Relaxed structures from a DFT study of gaseous CoCp(C2Me2); name: (2-butyne)(cyclopentadienyl)cobalt

They can include metastable forms and fragments. An ion may have rearranged or come apart. Learned potentials proposed many of the starting structures.

The neutral form of CoCp(C2Me2) (9 C, 1 Co and 11 H atoms, triplet), relaxed in ωB97X-D3(BJ):
21
pbc="F F F"
Co -0.272 0.004 0.036
C -1.976 0.956 1.163
C -2.123 1.326 -0.202
C -2.285 0.139 -0.966
C -2.256 -0.971 -0.07
C -2.066 -0.465 1.248
H -1.835 1.641 1.999
H -2.09 2.342 -0.596
H -2.423 0.088 -2.046
H -2.376 -2.02 -0.343
H -2.017 -1.057 2.162
C 1.946 -0.908 -2.036
C 1.419 -0.377 -0.752
C 1.59 0.087 0.426
C 2.465 0.505 1.551
H 1.633 -0.269 -2.876
H 3.047 -0.958 -2.026
H 1.552 -1.917 -2.229
H 3.529 0.354 1.307
H 2.23 -0.07 2.46
H 2.308 1.568 1.789

The cation of CoCp(C2Me2) (9 C, 1 Co and 11 H atoms, charge +1, quartet), relaxed in ωB97X-D3(BJ):
21
pbc="F F F"
Co -0.331 -0.095 -0.474
C -1.495 1.158 0.989
C -1.972 1.329 -0.341
C -2.424 0.056 -0.814
C -2.226 -0.896 0.236
C -1.651 -0.212 1.345
H -1.082 1.943 1.624
H -2.001 2.268 -0.897
H -2.882 -0.143 -1.784
H -2.484 -1.955 0.199
H -1.377 -0.664 2.299
C 2.046 -0.864 -2.218
C 1.728 -0.428 -0.84
C 1.705 -0.078 0.342
C 1.945 0.306 1.742
H 1.753 -0.104 -2.956
H 3.134 -1.015 -2.29
H 1.549 -1.815 -2.462
H 3.025 0.226 1.941
H 1.41 -0.361 2.432
H 1.63 1.343 1.925

The anion of CoCp(C2Me2) (9 C, 1 Co and 11 H atoms, charge -1, doublet), relaxed in ωB97X-D3(BJ):
21
pbc="F F F"
Co -0.426 0.041 0.046
C -2.016 0.977 1.148
C -2.168 1.302 -0.231
C -2.326 0.081 -0.953
C -2.327 -0.995 -0.011
C -2.131 -0.443 1.286
H -1.858 1.688 1.961
H -2.12 2.303 -0.665
H -2.449 -0.013 -2.033
H -2.429 -2.055 -0.249
H -2.06 -1.004 2.219
C 2.033 -0.776 -1.933
C 1.219 -0.323 -0.762
C 1.394 0.106 0.466
C 2.51 0.393 1.421
H 1.843 -0.144 -2.819
H 3.124 -0.755 -1.733
H 1.767 -1.808 -2.227
H 3.511 0.193 0.985
H 2.416 -0.216 2.338
H 2.493 1.449 1.748

The neutral form of Co(C2Me2) (4 C, 1 Co and 6 H atoms, quartet), relaxed in ωB97X-D3(BJ):
11
pbc="F F F"
Co -0.648 -1.263 -1.546
C 1.253 -1.357 0.894
C 0.308 -0.549 0.101
C -0.408 0.355 -0.338
C -1.112 1.631 -0.557
H 0.759 -2.248 1.285
H 2.092 -1.678 0.275
H 1.639 -0.773 1.733
H -0.847 2.051 -1.53
H -2.193 1.48 -0.537
H -0.844 2.351 0.22

The cation of Co(C2Me2) (4 C, 1 Co and 6 H atoms, charge +1, triplet), relaxed in ωB97X-D3(BJ):
11
pbc="F F F"
Co 0.642 -1.745 0.944
C -0.066 1.154 1.699
C 0.051 0.155 0.619
C 0.051 -0.434 -0.468
C -0.068 -0.79 -1.896
H -0.799 0.842 2.444
H 0.894 1.32 2.187
H -0.399 2.097 1.259
H 0.892 -1.114 -2.301
H -0.395 0.096 -2.444
H -0.804 -1.581 -2.043

The anion of Co(C2Me2) (4 C, 1 Co and 6 H atoms, charge -1, quintet), relaxed in ωB97X-D3(BJ):
11
pbc="F F F"
Co -0.868 -1.558 -1.918
C 1.081 -1.044 0.784
C 0.122 -0.969 -0.369
C -0.656 0.01 -0.812
C -0.875 1.414 -0.328
H 0.793 -1.842 1.477
H 2.091 -1.286 0.434
H 1.14 -0.105 1.358
H -0.629 2.138 -1.113
H -1.929 1.578 -0.074
H -0.272 1.664 0.561
